DFT results

crystal & symmetry & case & theory & remark & result \\
\hline
gas-phase dissociation Cu(OtBu) → Cu + OtBu & - & - & r2SCAN-D4//ωB97X-D3(BJ) & not checked against measurements & bond dissociation energy at 0 K 2.65 eV \\
N vacancy close to the Si(001)/Si$_{4}$O$_{5}$N$_{2}$ interface & - & z = 0.4 Å into a-Si$_{4}$O$_{5}$N$_{2}$ (z = 0 at interface 1), bonding neighbors: 3 Si & HISS & one site in one model; one charge is only metastable; the same calculation in HSE06 missed its lab check & transition level above valence band of Si (0/-1) 1.47 eV \\
bare Ru(0001) & - & reaction Hf(NO3)4 → Hf(NO3)4* (between the inhibitors) at a full inhibitor layer of acetylacetone (enol) (bound by Hacac → C5H7O2* + ½ H2; 2.5 per nm²), 1.57 nm² cell, gas at 10 Pa & transition-state theory on r2SCAN+rVV10 & not checked against measurements; from a constrained structure, not a true saddle; other bonds change too; the adsorbed precursor is ionized, so this holds only at about one per cell; the inhibitors move aside, over an unknown barrier; the top may be a constrained point on the way into the layer; with estimated vibrations & log10 of the net rate per site in s⁻¹, ignoring competing reactions (150 °C) 1.0; log10 of the net rate per site in s⁻¹, ignoring competing reactions (250 °C) 0.4; log10 of the net rate per site in s⁻¹, ignoring competing reactions (350 °C) 0.1 \\
one Nb atom on a substrate-free 1H-WSe$_{2}$ single layer with an isolated Se vacancy in the upper atomic plane of Se & - & - & r2SCAN+rVV10 & not checked against measurements; the top is a crossing of two electronic states; from below, a trap on the path costs more to leave; assumes that the spin changes freely & barrier to pass through the sheet from where it lands (from above) 4.03 eV; barrier to pass through the sheet from where it lands (from below) 1.44 eV \\
SiO$_{2}$ on a 4H-SiC(1$\bar{1}$00) substrate & - & O atom (bonded to 2 Si at 1.61 to 1.62 Å with an angle of 147°; 6.0 Å into the amorphous SiO2 from the interface) in a stack & HSE06 & one small model of the interface & intrinsic-atomic-orbital (IAO) charge of O (ground state) -0.93 e \\
amorphous Al2O3 with 7.2 OH per nm² & - & Hf atom (bonded to 4 O, and to 3 O of the surface) of intact adsorbed Hf(OMe)4, coverage 0.90 per nm² & HSE06 ΔSCF on r2SCAN+rVV10 geometries & its lab check passed, but had no case like this; one small patch, and a learned potential made the glass; the surface is metastable, as it has a lower form; partly dissociated, with a bond stretched by over 18%; its calibration, in a metal, may not carry over; a bond of the surface opens; less sure for a transition metal in a compound & core-level Hf 4f7/2 binding energy (from the vacuum level of the adsorbate-free surface, calibrated to one measured line) 21.76 eV \\
thermal ALD of MoSi2 on Si-terminated tetragonal MoSi2(112) from MoH2Cp2, then SiH4 & - & doses: 10 Pa for 2 s then 100 Pa for 10 s, with 5 s purges & a mean-field microkinetic model on RPBE//rev-vdW-DF2 (worse than guessing on published processes) & this model missed its lab check; growth from the precursor alone may be false; the model has no sink for the precursor's carbon, so any that stays limits growth; saturation is unsure, as dense layers rebuild the surface; no growth of MoSi2; that may be false, as this functional puts deposition too far uphill & net Mo growth per cycle (100 °C) 0.00 atoms/nm²; net Si growth per cycle (100 °C) 0.00 atoms/nm²; net Mo growth per cycle (200 °C) 0.00 atoms/nm²; net Si growth per cycle (200 °C) 0.00 atoms/nm²; net Mo growth per cycle (300 °C) 0.00 atoms/nm²; net Si growth per cycle (300 °C) 0.00 atoms/nm² \\
alpha-quartz SiO2 & P3221 & F on O's site next to interstitial H, charge +1, spin 1/2, about C1 symmetry, nucleus: Si with 3 O at 1.57 to 1.59 Å and 1 F at 1.79 Å, 1.98 Å from the atom with the most spin & HSE06 & this charge is never the stable one; the isotropic part lacks core polarization & principal ²⁹Si hyperfine value (smallest in size) 16.8 MHz; principal ²⁹Si hyperfine value (middle in size) 25.7 MHz; principal ²⁹Si hyperfine value (largest in size) 25.9 MHz \\
monoclinic ZrO2 & P21/c & vacancy of O next to interstitial H, charge -2, spin 1/2, on the O site with 4 Zr at a mean 2.21 Å, about C1 symmetry, nucleus: Zr with 1 H at 2.07 Å and 6 O at 2.07 to 2.31 Å, 3.27 Å from the atom with the most spin & DD-PBE0 on HSE06 geometries & hardly checked against measurements for such a metal; much of the isotropic part may be the PAW potential's error; the isotropic part is numerically unsure by about 3 MHz; the orbital term is left out, and may be large; the isotropic part lacks core polarization & isotropic ⁹¹Zr hyperfine coupling a 2.29 MHz \\
a-InGaZnO$_{4}$ (low density, 5.53 g/cc) & - & O atom (neighbours Ga at 1.85 Å (which has 4 O), Zn at 1.92 Å (4 O), In at 2.14 Å (5 O), Zn at 2.42 Å (3 O); 2.54 Å from the defect) at an O vacancy (charge 0; the missing O was bonded to 1 Ga and 2 Zn; nearest metals Zn at 1.7 Å, Ga at 1.9 Å, Zn at 2.5 Å, Zn at 3.3 Å and Ga at 3.8 Å) & r2SCAN & not checked against measurements; a learned potential made the glass; it may ionize in a larger cell; with the core hole its sign may differ & initial-state O 1s binding-energy shift (relative to its element's mean in the defect-free film) 0.41 eV; initial-state O 1s binding-energy shift (relative to the same atom without the defect) 0.53 eV \\
wurtzite GaN with Mg on 4.17% of the cation sites and Hf on 4.17% of the cation sites & - & stress-free, one quasi-random Ga44Mg2Hf2N48 cell & HSE06 & not checked against measurements & longitudinal sound speed along c at open circuit 7.74 km/s \\
Al at the bcc Mo Σ19 (116)[1$\bar{1}$0] symmetric tilt boundary & - & areal solute density 1/0.61 nm⁻² & RPBE & only its sign in r2SCAN was checked against measurements & Rice-Wang change in the work of separation per solute atom (negative if embrittling) (solute at its most stable site on either fracture surface) -0.53 eV \\
Si-C cleavage by F⁻(aq) in Si(OH)$_{3}$-CH$_{2}$SiH$_{3}$ (cluster model for SiC or SiCO) & - & 1 M etchant, 2 more waters treated explicitly, associative channel & ωB97M-V/SMD//B3LYP-D4 & this method missed its lab check & Gibbs energy of the reactant complex relative to the separated reactants (25 °C) 0.1 kJ/mol; Gibbs energy of the first transition state relative to the separated reactants (Si-F forms, 25 °C) 35.1 kJ/mol; Gibbs energy of the intermediate relative to the separated reactants (adduct, 25 °C) 26.3 kJ/mol; Gibbs energy of the second transition state relative to the separated reactants (Si-C breaks and H transfer, 25 °C) 117.2 kJ/mol; Gibbs energy of the product complex relative to the separated reactants (25 °C) -60.0 kJ/mol \\
an isolated pair of neutral Be and Mn atoms & - & lowest electronic state found & scalar-relativistic r2SCAN & - & highest occupied orbital energy (1.4 Å apart) -4.79 eV; highest occupied orbital energy (1.5 Å apart) -4.36 eV; highest occupied orbital energy (1.6 Å apart) -4.05 eV; highest occupied orbital energy (1.8 Å apart) -4.18 eV; highest occupied orbital energy (2 Å apart) -3.75 eV; highest occupied orbital energy (2.2 Å apart) -3.42 eV \\
IrAl & Pm$\bar{3}$m, cubic & unsupported 1.06-nm-thick nanosheet with (110) faces, made, slab of 5 atomic layers, ordered O adlayer (7.9 atoms/nm²) on the top surface & RPBE on rescaled r2SCAN geometries & not checked against measurements & adsorption energy per O atom (against ½ O2, negative if bound, without zero-point energy) -2.62 eV \\
Langmuir–Hinshelwood reaction IrCl(CO)$_{3}$* + SiH$_{3}$* → Ir(CO)$_{3}$* + SiH$_{3}$Cl* on the Si termination of IrSi(011) (axis convention b < a < c) & - & - & RPBE//rev-vdW-DF2 & this method puts whole depositions too far uphill & reaction energy (each species adsorbed separately) 0.76 eV \\